Task: estimate the DFT (r2SCAN) result for an In atom (bonded to 6 O; 3.87 Å from the defect) at an O vacancy (charge 0; the missing O was bonded to 1 In, 1 Ga and 2 Zn; nearest metals In at 1.5 Å, Ga at 1.8 Å, Zn at 2.2 Å, Zn at 2.7 Å and Ga at 3.5 Å) in amorphous InGaZnO4 (cooled at 3 K/ps) (remark: such values missed their lab check, which had only other elements; a learned potential made the glass; includes a lasting rearrangement of the glass).
Answer: ¹¹⁵In quadrupole coupling C_Q (eQV_zz/h) -139 MHz and asymmetry parameter η of the electric field gradient tensor 0.13